Simulation summary

Within r2SCAN-D4//ωB97X-D3(BJ), the gas-phase dissociative electron attachment e⁻ + ZnCl(OiPr) → Zn(OiPr)⁻ + Cl (remark: not checked against measurements) is found to have a 0 K thermochemical limit for the reaction of 2.82 eV.

Within unimolecular rate theory on r2SCAN-D4//PBE0-D3(BJ), gaseous Al(CH3)BrCl (10 Pa in 100 Pa of N2) (remark: the same calculation in ωB97M-V missed its lab check on main-group rates) is found to have an upper-limit log10 k_tot (k_tot in s⁻¹), single-step unimolecular dissociation, all channels, 100 °C of -26.9, an upper-limit log10 k_tot (k_tot in s⁻¹), single-step unimolecular dissociation, all channels, 200 °C of -17.6, an upper-limit log10 k_tot (k_tot in s⁻¹), single-step unimolecular dissociation, all channels, 300 °C of -11.8, an upper-limit log10 k_tot (k_tot in s⁻¹), single-step unimolecular dissociation, all channels, 400 °C of -7.8 and a T(k_tot,upper = 0.01 s⁻¹) for one-step unimolecular decomposition of 655 °C.

the reaction Rh(C2H4)2(acac)(g) + 43/4 O2(g) → Rh(s) + 7 CO2(g) + 2 CO(g) + 15/2 H2O(g) (acac: acetylacetonate) was studied in optB88-vdW//rev-vdW-DF2 (remark: this method missed its lab check, putting depositions too far uphill), where its ΔEel for the reaction equals -42.75 eV, its Gibbs reaction energy at 200 °C, all gases at 1 bar each equals -45.76 eV, its Gibbs reaction energy at 300 °C, all gases at 1 bar each equals -46.41 eV and its Gibbs reaction energy at 400 °C, all gases at 1 bar each equals -47.05 eV.

Within r2SCAN+rVV10 on rescaled rev-vdW-DF2 geometries, Br in place of one Al atom 4.2 Å below the Al/Ni-terminated NiAl(110) surface (remark: the same calculation in rev-vdW-DF2 missed its lab check on pure metals) is found to have an E_f(Br_Al) vs. HBr(g) − 0.5 H2(g) and solid Al of 4.95 eV.

Within PBEsol on r2SCAN+rVV10 geometries, a free-standing (001) slab of nonpolar orthorhombic (Pbcn) Hf0.5Zr0.5O2 with 6 cation layers (indexed on a 5.0 × 5.7 × 5.2 Å cell, Hf and Zr in alternate planes, with 2 H2O taken up on each face per 28 Å² cell) (remark: not checked against measurements) is found to have a total energy referenced to the bulk monoclinic (P21/c) crystal and isolated H2O molecules at T = 0 K of 56.4 meV per cation and an energy of the uncleaved crystal above the bulk monoclinic phase (space group P21/c) of 146.6 meV per cation.

a (110)-oriented rock-salt MgO/BeO superlattice (5 and 1 cation planes in turn, stress-free, space group Pm) was studied in r2SCAN+rVV10 (remark: not checked against measurements), where its fractional contribution of oxygen to the valence band edge equals 0.98, its normalised weight w_O at the conduction band edge equals 0.51, its normalised weight w_Mg at the conduction band edge equals 0.37 and its normalised weight w_Be at the conduction band edge equals 0.12.

interstitial H in amorphous In-Ga-Zn-O with an In:Ga:Zn atomic ratio of 2:1:3 (mean over sites) was studied in r2SCAN + transition-state theory (remark: a learned potential made the glass; not checked against measurements; in r2SCAN it would probably ionise first at some sites), where its log10 k_hop(100 °C) in s⁻¹, minimum-Ea H migration between metal cations, defect charge -1 equals 3.5, its log10 k_hop(250 °C) in s⁻¹, minimum-Ea H migration between metal cations, defect charge -1 equals 6.3 and its log10 k_hop(400 °C) in s⁻¹, minimum-Ea H migration between metal cations, defect charge -1 equals 7.9.

Within ωB97X-D3(BJ), the product adduct in the gas-phase ligand-exchange reaction of WOCl4 with AlH(CH3)2 to give WH(O)Cl3 and Al(CH3)2Cl (singlet) is found to have a S − ΣS(free reactants) at 298 K, 1 bar of -165.5 J/(mol K), an internuclear distance R(Cl–Al) of the additional bond between the two reactant fragments of 2.34 angstrom, a Cl-Al Mayer bond order (extra bond between the reactants) of 0.54 and a total Hirshfeld charge of the reactant 1 fragment of 0.01 e.